Ga<sub>2</sub>ZnS<sub>4</sub> in No. 111, Co replacing Zn; r²SCAN with HSE06 band edges (remark: further charges may be stable); zero-phonon line energy E<sub>ZPL</sub> for capture of an electron by the defect with charge +1: 2.57 eV; relaxation energy for electron capture in charge state +1: 0.31 eV; average phonon energy for electron capture in charge state +1: 33 meV; S (Huang–Rhys, lower bound) for e⁻ capture at q = +1: 9.5; classical energy barrier to non-radiative electron capture by the defect in charge state +1: 4.09 eV; photoluminescence peak energy for radiative recombination of a conduction-band electron with the defect in charge state +1: 2.26 eV
luzonite-type GaIn<sub>3</sub>As<sub>4</sub> in No. 215, (100) surface plane, a half layer of In termination above 2 As, from the bulk band edges; HSE06; electron affinity (EA): 4.22 eV
Sn<sub>3</sub>In<sub>4</sub>O<sub>12</sub> in No. 1, (01-1) surface plane, 2 O termination above O, 2 O and InO, from the bulk band edges; HSE06; VBM depth below vacuum: 8.10 eV
Y2Sc4Al3C3 in C2/c, (001) surface, ending in Y over 2 Sc; r²SCAN; work function: 4.00 eV
CuLiO in No. 139, Mn replacing Li; HSE06; donor level (1+/0) above E<sub>v</sub>: 1.83 eV; donor level (1+/0) below E<sub>c</sub>: 0.46 eV
YCuS2 in Pnma, Cu on Y's site, in the growth that favours it most; r²SCAN with HSE06 band edges (remark: further charges may be stable); defect formation energy at mid-gap: 0.29 eV
Ba2HfSnO6 in Fm-3m, (110) surface, ending in half a plane of O over Ba2HfSnO2; r²SCAN; surface energy σ: 1.51 J/m^2
TiGeVO<sub>6</sub> in No. 102, (100) surface plane, 3 O termination above TiGeV; r²SCAN+U; shift of the outer O atoms toward the vacuum, relative to the slab midplane: 0.06 angstrom